## tetragonal (P42/nmc) HfO₂:Ca with Ca at a cation-site fraction of 6.25% and compensating V_O at an O-site fraction of 3.12%, clamped to the polar phase's (111) plane at -2% biaxial strain, in its own lowest orientation, one quasi-random Hf30Ca2O62 cell
DFT-PBEsol results
remark: not checked against measurements; the tetragonal cell is distorted, and is tetragonal only on average
shortest edge of the pseudocubic cell: 5.064 Å
middle edge of the pseudocubic cell: 5.094 Å
longest edge of the pseudocubic cell: 5.117 Å

## P21/c HfO₂ with 3.12% of the cations replaced by Sr, charge-balanced by O vacancies at 1.56% site concentration, clamped to the polar phase's (111) plane at 0% biaxial strain, in its own lowest orientation, one quasi-random Hf31SrO63 cell
DFT-PBEsol results
remark: not checked against measurements; the monoclinic phase is strongly distorted
shortest edge of the pseudocubic cell: 5.061 Å
middle edge of the pseudocubic cell: 5.161 Å
longest edge of the pseudocubic cell: 5.401 Å

## antipolar orthorhombic (Pbca) ZrO2 with La on 6.25% of the cation sites, Si on 3.12% of the cation sites and compensating vacancies on 1.56% of the O sites, stress-free, one quasi-random Zr29La2SiO63 cell
DFT (LDA) results
remark: not checked against measurements
shortest edge of the pseudocubic cell: 5.027 Å
middle edge of the pseudocubic cell: 5.076 Å
longest edge of the pseudocubic cell: 5.217 Å

## monoclinic (P21/c) Hf0.5Zr0.5O2 with Se on 3.12% of the anion sites, stress-free, one quasi-random Hf16Zr16O62Se2 cell
hybrid DFT (HSE06) results
remark: not checked against measurements
shortest edge of the pseudocubic cell: 5.172 Å
middle edge of the pseudocubic cell: 5.252 Å
longest edge of the pseudocubic cell: 5.276 Å

## boron-doped Hf₀.₅Zr₀.₅O₂, antipolar orthorhombic phase (Pbca), 6.25% of cation sites doped, 1.56% of oxygen sites vacant as compensation, stress-free, one quasi-random Hf15Zr15B2O63 cell
DFT (LDA) results
remark: not checked against measurements
shortest edge of the pseudocubic cell: 4.998 Å
middle edge of the pseudocubic cell: 5.000 Å
longest edge of the pseudocubic cell: 5.176 Å

## t-phase HfO₂ (space group P42/nmc) with 6.25 cation% Al and 6.25 cation% Nb, clamped to the polar phase's (001) plane at +2% biaxial strain, in its own lowest orientation, one quasi-random Hf28Al2Nb2O64 cell
DFT (LDA) results
remark: not checked against measurements; the tetragonal cell is distorted, and is tetragonal only on average
shortest edge of the pseudocubic cell: 4.963 Å
middle edge of the pseudocubic cell: 5.040 Å
longest edge of the pseudocubic cell: 5.282 Å

## (In, Nb) co-doped monoclinic HfO₂ (P21/c) with 3.12% In and 3.12% Nb on the cation sites, stress-free, one quasi-random Hf30InNbO64 cell
DFT (LDA) results
remark: not checked against measurements
shortest edge of the pseudocubic cell: 5.047 Å
middle edge of the pseudocubic cell: 5.141 Å
longest edge of the pseudocubic cell: 5.213 Å

## antipolar Pbca-Hf₀.₅Zr₀.₅O₂ with 6.25% of the host cations replaced by cerium, clamped to the polar phase's (111) plane at 0% biaxial strain, in its own lowest orientation, one quasi-random Hf15Zr15Ce2O64 cell
DFT (r2SCAN) results
remark: not checked against measurements
shortest edge of the pseudocubic cell: 5.067 Å
middle edge of the pseudocubic cell: 5.105 Å
longest edge of the pseudocubic cell: 5.271 Å

## Pca2₁ Hf₀.₅Zr₀.₅O₂ with 6.25% Y on cation sites, compensated by vacancies on 1.56% of O sites, clamped to the polar phase's (001) plane at -1% biaxial strain, in its own lowest orientation, one quasi-random Hf15Zr15Y2O63 cell
r2SCAN+rVV10 results
remark: not checked against measurements
shortest edge of the pseudocubic cell: 5.004 Å
middle edge of the pseudocubic cell: 5.126 Å
longest edge of the pseudocubic cell: 5.210 Å

## t-phase HfO₂ (space group P42/nmc) with 3.12 cation% Si and 3.12 cation% Ti, stress-free, one quasi-random Hf30SiTiO64 cell
DFT (r2SCAN) results
remark: not checked against measurements; the tetragonal cell is distorted, and is tetragonal only on average
shortest edge of the pseudocubic cell: 5.051 Å
middle edge of the pseudocubic cell: 5.052 Å
longest edge of the pseudocubic cell: 5.206 Å

## monoclinic (P21/c) ZrO2 with La on 6.25% of the cation sites, Y on 6.25% of the cation sites and compensating vacancies on 3.12% of the O sites, stress-free, one quasi-random Zr28La2Y2O62 cell
DFT (r2SCAN) results
remark: not checked against measurements
shortest edge of the pseudocubic cell: 5.199 Å
middle edge of the pseudocubic cell: 5.261 Å
longest edge of the pseudocubic cell: 5.346 Å

## Ti-substituted HfO₂ (monoclinic, P21/c) with a Ti cation fraction of 6.25%, clamped to the polar phase's (001) plane at -2% biaxial strain, in its own lowest orientation, one quasi-random Hf30Ti2O64 cell
DFT-PBEsol results
remark: not checked against measurements
shortest edge of the pseudocubic cell: 4.899 Å
middle edge of the pseudocubic cell: 5.114 Å
longest edge of the pseudocubic cell: 5.329 Å

## t-phase HfO₂ (space group P42/nmc) with 12.5 cation% Y and 12.5 cation% Nb, stress-free, one quasi-random Hf24Y4Nb4O64 cell
DFT (LDA) results
remark: not checked against measurements
shortest edge of the pseudocubic cell: 5.037 Å
middle edge of the pseudocubic cell: 5.053 Å
longest edge of the pseudocubic cell: 5.102 Å

## antipolar orthorhombic (Pbca) Hf0.5Zr0.5O2 with S on 3.12% of the anion sites, stress-free, one quasi-random Hf16Zr16O62S2 cell
DFT (r2SCAN) results
remark: not checked against measurements
shortest edge of the pseudocubic cell: 5.054 Å
middle edge of the pseudocubic cell: 5.105 Å
longest edge of the pseudocubic cell: 5.291 Å

## P21/c ZrO₂ co-doped with 3.12% Nb on the cation sublattice and 1.56% N on the anion sublattice, stress-free, one quasi-random Zr31NbO63N cell
DFT (LDA) results
remark: not checked against measurements
shortest edge of the pseudocubic cell: 5.082 Å
middle edge of the pseudocubic cell: 5.174 Å
longest edge of the pseudocubic cell: 5.243 Å

## monoclinic (P21/c) HfO2 with Ce on 12.5% of the cation sites, clamped to the polar phase's (111) plane at +2% biaxial strain, in its own lowest orientation, one quasi-random Hf28Ce4O64 cell
DFT-PBEsol results
remark: not checked against measurements
shortest edge of the pseudocubic cell: 4.996 Å
middle edge of the pseudocubic cell: 5.137 Å
longest edge of the pseudocubic cell: 5.344 Å